At the PBEsol level, CuAg5Zn4Al2 in Pmm2 shows a calculated density of 8.47 g/cc, a formation energy with respect to competing phases of 41 meV atom⁻¹ and a total density of states (TDOS) at EF of 0.26 per eV per atom.
According to r2SCAN, Pm4NiO7 in C2/m has a calculated density of 7.49 g/cc and a formation energy with respect to competing phases of 37 meV atom⁻¹.
At the r²SCAN+rVV10 level, Cu5Sn4Bi2 in P-3m1 shows a calculated density of 9.01 g/cc, an energy of cohesion of 3.56 eV per atom and a total density of states (TDOS) at EF of 0.40 per eV per atom.
According to r²SCAN+rVV10, ordered Cd0.2Zn0.8S in P3m1 has a calculated density of 4.35 g/cc, a formation energy with respect to competing phases of 23 meV atom⁻¹ and an energy of cohesion of 3.26 eV per atom.